Computed values

Within HSE06, Sc2TeSe2 (#70) is found to have a calculated minimum direct band gap of 0.74 eV.
Within the study of adsorption in HSE06+D4 (starting from r2SCAN's structures), Ta3Mo2Bi2(001) (#139) is found to have a hydrogen adsorption energy E_ads at the HSE06-D4 level of 0.41 eV.